Calculated properties

According to harmonic transition-state theory on optB88-vdW//rev-vdW-DF2, the reaction Si2H6* → SiH3SiH2* + H* on Ir(211) precovered with 12.8 F per nm² (1.09 nm² cell) (remark: the same calculation in rev-vdW-DF2 missed its lab check on clean surfaces' barriers; the layer rearranges into a higher form than its reference, and a lower one may exist; the barrier may be too low, as DFT didn't follow the whole path; an earlier saddle may be higher) has a log10 of the reactive sticking probability at 300 °C, assuming no blocking by the layer of 0.0.